hexagonal Fe6GaGe (P-6m2, No. 187), neutral Vac_Fe defect (site 2 of 2), 24-atom supercell, elemental reference states; DFT-PBEsol; formation energy E_f 1.38 eV
Cs3AgF4 (Immm), neutral Ag vacancy, 32-atom cell, from the pure elements; DFT-r2SCAN; formation energy E_f 0.74 eV
Zr2Ti2CrN5 (I4/mmm), neutral N vacancy (next to 1 Cr, 1 Ti and 4 Zr), 50-atom cell, from the pure elements; SevenNet-0 (machine-learned potential); formation energy E_f 2.45 eV
tetragonal Pt6AgIn (P4/mmm, No. 123), neutral Pt_In defect, 32-atom supercell, elemental reference states; DFT-HSE06 (remark: doubtful: it includes the strain energy of another functional's geometry); formation energy E_f 1.86 eV
tetragonal Sr2RuCoSi2 (P-4m2, No. 115), neutral Si_Co defect, 24-atom supercell, elemental reference states; SevenNet-l3i5 (machine-learned potential); formation energy E_f 0.37 eV
tetragonal Sr3PbTe4 (P4/mmm, No. 123), neutral Vac_Pb defect, 32-atom supercell, elemental reference states; r2SCAN+rVV10; formation energy E_f 2.94 eV
monoclinic Cs3RbCu2P2 (Pm, No. 6), neutral Cu_P defect (10-fold site), 32-atom supercell, elemental reference states; DFT-PBEsol; formation energy E_f 3.45 eV
orthorhombic Co3Ga2Ge (Cmmm, No. 65), neutral Vac_Co defect (next to 6 Co, 4 Ga and 4 Ge), 24-atom supercell, elemental reference states; MACE-MPA-0 (machine-learned potential); formation energy E_f 0.19 eV
CaAg2SnS4 (I-42m), neutral S-on-Sn antisite, 32-atom cell, from the pure elements; MACE-MPA-0 (machine-learned potential); formation energy E_f 3.23 eV
trigonal Ba3Ti2SnO9 (P-3m1, No. 164), neutral Vac_Ti defect, 30-atom supercell, elemental reference states; DFT-r2SCAN; formation energy E_f 15.59 eV
rhombohedral Ti2TaMo2 (R-3m, No. 166), neutral Mo_Ta defect, 35-atom supercell, elemental reference states; DFT-r2SCAN; formation energy E_f 0.21 eV
trigonal NbW2MoTe8 (P3m1, No. 156), neutral Mo_W defect (site 1 of 2), 36-atom supercell, elemental reference states; DFT-HSE06 (remark: doubtful: it includes the strain energy of another functional's geometry); formation energy E_f -0.63 eV
Ca2Ir4ZnGe3 (P-4m2), neutral Ge-on-Ir antisite (site 2 of 3), 30-atom cell, from the pure elements; BEEF-vdW (remark: doubtful: it includes the strain energy of another functional's geometry); formation energy E_f 2.13 eV
Zr6Al2P (P-62m), neutral Zr vacancy (11-fold site), 27-atom cell, from the pure elements; TM (remark: doubtful: it includes the strain energy of another functional's geometry); formation energy E_f 3.56 eV
orthorhombic SnSi13 (Imm2, No. 44), neutral Vac_Si defect (site 4 of 7), 28-atom supercell, Si-rich conditions; DFT (LDA) (remark: doubtful: it includes the strain energy of another functional's geometry); formation energy E_f 2.42 eV
rhombohedral CoNi2CuAl4 (R-3m, No. 166), neutral Al_Ni defect, 32-atom supercell, elemental reference states; r2SCAN+rVV10; formation energy E_f 2.05 eV
CaNi4Au8 (C2/m), neutral Ca-on-Ni antisite, 26-atom cell, from the pure elements; BEEF-vdW (remark: doubtful: it includes the strain energy of another functional's geometry); formation energy E_f 0.49 eV
ThS2 (Fm-3m), neutral Th vacancy, 48-atom cell, S-rich; DFT-r2SCAN; formation energy E_f 5.06 eV
tetragonal YRh5SnP2 (P4/mmm, No. 123), neutral Rh_Sn defect, 36-atom supercell, elemental reference states; DFT-HSE06 (remark: doubtful: it includes the strain energy of another functional's geometry); formation energy E_f 3.92 eV
rhombohedral NbWS4 (R3m, No. 160), neutral Vac_S defect (site 7 of 8), 36-atom supercell, elemental reference states; HSE06+D3(BJ) (remark: doubtful: it includes the strain energy of another functional's geometry); formation energy E_f 4.38 eV
orthorhombic PbTi2SnO6 (Amm2, No. 38), neutral H_i defect, 30-atom supercell, elemental reference states; AM05 (remark: doubtful: it includes the strain energy of another functional's geometry); formation energy E_f 1.10 eV
MnPt2Se6, neutral Vac_Pt defect in a sheet, 27-atom supercell, elemental reference states; DFT-PBEsol; formation energy E_f 2.63 eV
rhombohedral V3Mo3Sn2 (R32, No. 155), neutral Va_Mo defect, 32-atom supercell, elemental reference states; DFT-HSE06 (remark: doubtful: it includes the strain energy of another functional's geometry); formation energy E_f 2.95 eV
rhombohedral SnGe9Si6 (R3m, No. 160), neutral Sn_Si defect (site 5 of 6), 48-atom supercell, elemental reference states; DFT-r2SCAN; formation energy E_f 0.20 eV
orthorhombic Ni3Ag3Sn2 (Pmm2, No. 25), neutral Vac_Ni defect (site 1 of 2), 32-atom supercell, elemental reference states; PET-OMat-S (machine-learned potential); formation energy E_f 0.28 eV
Rh3Zn (I4/mmm), neutral Zn-on-Rh antisite (site 1 of 2), 32-atom cell, Zn-rich; r2SCAN+D3(BJ)-ATM; formation energy E_f -0.17 eV
monoclinic Ba2Zn3In2 (C2/m, No. 12), neutral Zn_i defect, 28-atom supercell, elemental reference states; DFT (LDA) (remark: doubtful: it includes the strain energy of another functional's geometry); formation energy E_f 0.03 eV
monoclinic In4GaPSb4 (Cm, No. 8), neutral In_Sb defect (site 1 of 4), 30-atom supercell, elemental reference states; DFT-HSE06 (remark: doubtful: it includes the strain energy of another functional's geometry); formation energy E_f 1.98 eV
orthorhombic Pd5Sn (Cmmm, No. 65), neutral Vac_Pd defect (site 1 of 3), 36-atom supercell, Pd-rich conditions; DFT-HSE06 (remark: doubtful: it includes the strain energy of another functional's geometry); formation energy E_f 0.91 eV
monoclinic SnGeSSe (Pm, No. 6), neutral Vac_Sn defect (site 3 of 4), 32-atom supercell, elemental reference states; DFT (LDA) (remark: doubtful); formation energy E_f 1.80 eV
rhombohedral Sr3Rh2Cu (R-3c, No. 167), neutral Rh_i defect, 24-atom supercell, elemental reference states; DFT (LDA) (remark: doubtful: it includes the strain energy of another functional's geometry); formation energy E_f 0.82 eV
cubic Ba2TiNbO6 (Fm-3m, No. 225), neutral Ti_i defect, 40-atom supercell, elemental reference states; DFT-PBEsol; formation energy E_f 4.76 eV